Calculated properties

Y2HfGeO7 (Cm, #8) | DFT (PBE) | mean distance from the Ge site to its 5 nearest neighbours: 1.898 Å